Calculated properties

Task: estimate the MACE-MPA-0 (machine-learned potential) result for ordered La₂Hf₀.₅Zr₀.₅RuAs₂O₂ (I-42m, #121).
Answer: formation energy per atom -2.05 eV per atom

Task: estimate the hybrid DFT (HSE06) result for a substitutional fluorine impurity at the oxygen site (site 1 of 2) in NaCoNi₂O₆ (C2/m, #12) (1 in 30).
Answer: theoretical widest band gap in the vicinity of the Fermi level 1.206 eV, M_tot per cell 1 μ_B and largest on-site spin moment 0.694 μ_B

Task: estimate the hybrid DFT (HSE06) result for a (100)-oriented surface of Fe₂Co₂Ni (I4mm, #107) (3.7 Å film).
Answer: theoretical electronic band gap 0.00 eV

Task: estimate the r²SCAN+rVV10 result for a neutral Ga vacancy (site 1 of 4) in Ga4AlAsSb4 (Imm2) (30-atom cell, from the pure elements) (remark: doubtful: it includes the strain energy of another functional's geometry).
Answer: formation energy E_f 2.98 eV

Q: What does DFT (PBEsol) give for a (001)-oriented surface of Ta₉Nb₂ (C2/m, #12) (10.9 Å film)?
A: The γ_surf is 3.01 J m⁻².

Task: estimate the DFT (PBEsol) result for a substitutional fluorine impurity at the oxygen site in Ba₂ZrSnO₆ (I4/mmm, #139) (1 in 18) (remark: doubtful).
Answer: M_tot per cell 0.111 μ_B and largest on-site spin moment 0.022 μ_B

Q: What does hybrid DFT (HSE06) give for a substitutional germanium impurity at the aluminum site in Pb₂AlTaO₆ (R-3, #148) (1 in 4) (remark: doubtful)?
A: The M_tot per cell is 0.250 μ_B and the largest on-site spin moment is 0.032 μ_B.

Q: What does DFT (r2SCAN) give for Pt₄Cu₃ (I4/mmm, #139)?
A: The density of states N(E) averaged over approximately E_F ± 0.4 eV is 0.894 states/eV per atom.